[HSE06 on r²SCAN geometries] amorphous indium gallium zinc oxide with an atomic ratio of In:Ga:Zn = 2:3:1, Ga atom (bonded to 4 O; 2.54 Å from the defect) at interstitial H (charge -1; as a hydroxyl; nearest metals Ga at 2.5 Å, Ga at 2.6 Å, Ga at 2.6 Å, In at 2.9 Å and In at 2.9 Å) (remark: such values missed their lab check; a learned potential made the glass; it may ionize in a larger cell; metals trap two of the electrons, and in HSE06 such forms are almost never as stable as charge +1): ⁷¹Ga C_Q = -31.1 MHz
[transition-state theory on rev-vdW-DF2//r²SCAN+rVV10] hydroxylated m-ZrO2(-111) with 4.5 bridging OH/nm², reaction MoCl5 → MoCl4* + Cl* at a full inhibitor layer of butylphosphonic acid (bound by BuPO3H2 + OH* → PC4H10O3* + H2O; 4.5 per nm²), less one molecule per cell,, in-plane cell area 1.33 nm², pressure of the gas 10 Pa (remark: not checked against measurements; an unconfirmed saddle; the reference layer relaxed to a lower form; with estimated vibrations): log10(k/s⁻¹) from the adsorbed state at 400 °C = -1.0
[r²SCAN with half a core hole] amorphous indium gallium zinc oxide with an atomic ratio of In:Ga:Zn = 1:2:1, mean spectrum of 8 random O atoms, no defects, quench #4, broadening = 1 eV, energy calibrated to expt. ZnO peak (remark: not checked against measurements; a learned potential made the glass): O K-edge absorption intensity at the top of peak 1 of 2 (as a cross section) = 1.00 Mb, O K-edge XAS intensity at the top of peak 2 of 2 (as a cross section) = 0.98 Mb
[rev-vdW-DF2] Al-terminated θ-CuAl2(001) slab with one B-for-Al substitution in its top atomic layer, B does not stay on-site when relaxed (remark: this method missed its lab check on pure metals): energy change on replacing one aluminum atom with boron drawn from gaseous BH3 less 3/2 H2, the removed atom going to solid aluminum = 0.25 eV